DFT results

Rb3BO3 (rubidium orthoborate) in P2_1/c
functional: DFT-r2SCAN
E_f: -2.04 eV atom⁻¹

BiMg2Sn in P1
functional: r²SCAN+rVV10
ε1 at 633 nm: 12
Im(ε) at 633 nm: 20

Ir6RuV3 in P2_1/m
functional: DFT-r2SCAN
number of 3d electrons per vanadium atom in filled states: 3.9
occupied V 3d band centre relative to EF: -2.28 eV
number of 4d electrons per ruthenium atom in filled states: 7.2
occupied Ru 4d band centre relative to EF: -3.35 eV
number of 5d electrons per iridium atom in filled states: 7.9
occupied Ir 5d band centre relative to EF: -3.76 eV

xenotime yttrium orthophosphate in I4_1/amd
functional: DFT-r2SCAN
ΔE(VB1–VB2): 0.07 eV

PoSSe in P2_1/m
functional: r²SCAN shifted to the HSE06 gap + SOC
refractive index for 589 nm light polarised parallel to the b-axis: 4.91
c-axis refractive index at 589 nm: 4.94
refractive index at 589 nm for light polarized along a: 4.99

Cs4CuKO2S in P4/mmm
functional: r²SCAN+rVV10
Vzz at the Cs nucleus: -19.8 ×10²¹ V/m²
EFG asymmetry (Cs): 0.33
absolute value of the nuclear quadrupole coupling constant of cesium: 1.64 MHz
highest-frequency Cs NQR line: 0.347 MHz
Vzz at the K nucleus: -8.46 ×10²¹ V/m²
EFG asymmetry (K): 0.00

TiSnSe in P4/nmm
functional: DFT-r2SCAN
average Bader volume of Ti: 11.7 Å³
average Bader volume of Sn: 23.0 Å³
average Bader volume of Se: 26.3 Å³

Ge4La2MgPd3 in P-4m2
functional: DFT-r2SCAN
bulk modulus: 101 GPa